Simulation summary

[r²SCAN] low-density a-InGaZnO4 (ρ = 5.24 g/cm³), O atom (bonded to 1 In, 1 Ga and 2 Zn; 2.89 Å from the defect) at interstitial H (charge -1; as H on metal; nearest metals Zn at 1.7 Å, Zn at 1.8 Å, Zn at 2.9 Å, In at 3.0 Å and Ga at 3.6 Å) (remark: not checked against measurements; a learned potential made the glass; usually not the lowest form at this charge; includes a lasting rearrangement of the glass; without the cell's charged background, about 0.2 eV higher per unit of positive charge; with the core hole its sign may differ): initial-state chemical shift of the O 1s binding energy from its mean in the defect-free film = 0.80 eV, initial-state O 1s core-level binding energy shift relative to the same atom in the defect-free structure = 0.03 eV